Calculated properties

1. ZnNi2O4 spinel: PBEsol magnetization M 0.29 μB per atom
2. tetragonal Fe5Co3Pt2 intermetallic [P4/mmm, tetragonal], -3% biaxial strain in the (001) plane: LDA magnetization M 1.82 μB per atom